First-principles data

TiNbSbO6 (space group Cc)
functional: r2SCAN with independent particles and HSE06's gap, where absorption reaches 1 per μm
remark: by direct transitions alone, 0.08 eV above the indirect gap
threshold energy hν for an absorption coefficient of 1 per micron: 3.55 eV

strontium magnesium hydride (Sr2MgH6) (space group P-3m1)
functional: r2SCAN with independent particles and r2SCAN's gap, where absorption reaches 1 per μm
remark: by direct transitions alone, 0.60 eV above the indirect gap
threshold energy hν for an absorption coefficient of 1 per micron: 3.91 eV

Hg4SiS6 (space group Cc)
functional: r2SCAN+rVV10 with independent particles and HSE06's gap, where absorption reaches 1 per μm
threshold energy hν for an absorption coefficient of 1 per micron: 1.33 eV

copper molybdenum telluride (Cu2MoTe4) (space group I-42m), gap: HSE06, wavelength: 589, thickness: 500
functional: r2SCAN with independent particles and HSE06's gap, where absorption reaches 1 per μm
remark: by direct transitions alone, 0.30 eV above the indirect gap
threshold energy hν for an absorption coefficient of 1 per micron: 1.20 eV

Ba10Te8I9Cl3 (space group P4)
functional: r2SCAN+rVV10 with independent particles and HSE06's gap, where absorption reaches 1 per μm
remark: by direct transitions alone, 0.04 eV above the indirect gap
threshold energy hν for an absorption coefficient of 1 per micron: 1.63 eV

Sr2AuO3 (space group C2/m)
functional: r2SCAN with independent particles and r2SCAN's gap, where absorption reaches 1 per μm
threshold energy hν for an absorption coefficient of 1 per micron: 1.63 eV

potassium gold iodide (KAuI3) (space group C2/m)
functional: r2SCAN+rVV10 with independent particles and HSE06's gap, where absorption reaches 1 per μm
remark: by direct transitions alone, 0.02 eV above the indirect gap
threshold energy hν for an absorption coefficient of 1 per micron: 1.05 eV

potassium gold arsenide (K3Au3As2) (space group R-3m)
functional: an independent-particle absorption spectrum (r2SCAN, shifted to HSE06's gap)
threshold energy hν for an absorption coefficient of 1 per micron: 1.62 eV
high-frequency dielectric constant ε∞ in the independent-particle approximation: 8.57
spread in the absorption edge across light polarizations: 0.80 eV
theoretical offset of the absorption edge above Eg: 0.01 eV

cesium beryllium arsenide (CsBeAs) (space group Imma), gap: HSE06, wavelength: 589, thickness: 500
functional: r2SCAN with independent particles and HSE06's gap, where absorption reaches 1 per μm
threshold energy hν for an absorption coefficient of 1 per micron: 2.51 eV

lithium copper sulfide (LiCuS) (space group P6_3/mmc)
functional: r2SCAN+rVV10 with independent particles and HSE06's gap, where absorption reaches 1 per μm
threshold energy hν for an absorption coefficient of 1 per micron: 2.17 eV

Hg7Sb2OF14 (space group P1)
functional: r2SCAN with independent particles and HSE06's gap, where absorption reaches 1 per μm
remark: by direct transitions alone, 0.02 eV above the indirect gap
threshold energy hν for an absorption coefficient of 1 per micron: 2.88 eV

K2AgPS4 (space group I-4), gap: HSE06, wavelength: 1064, thickness: 500
functional: r2SCAN with independent particles and HSE06's gap, where absorption reaches 1 per μm
remark: by direct transitions alone, 0.44 eV above the indirect gap
threshold energy hν for an absorption coefficient of 1 per micron: 3.74 eV

technetium oxide (Tc2O7) (space group Pbca)
functional: r2SCAN+rVV10 with independent particles and HSE06's gap, where absorption reaches 1 per μm
threshold energy hν for an absorption coefficient of 1 per micron: 4.00 eV

Mo2Sb3O12B (space group P1), gap: G0W0, wavelength: 589, thickness: 500
functional: r2SCAN with independent particles and G0W0's gap, where absorption reaches 1 per μm
remark: by direct transitions alone, 0.16 eV above the indirect gap
threshold energy hν for an absorption coefficient of 1 per micron: 4.18 eV

antiperovskite Na3OBr
functional: r2SCAN+rVV10 with independent particles and r2SCAN+rVV10's gap, where absorption reaches 1 per μm
threshold energy hν for an absorption coefficient of 1 per micron: 2.63 eV

NbBr2F2 (space group Immm)
functional: r2SCAN+rVV10 with independent particles and HSE06's gap, where absorption reaches 1 per μm
remark: by direct transitions alone, 0.60 eV above the indirect gap
threshold energy hν for an absorption coefficient of 1 per micron: 3.46 eV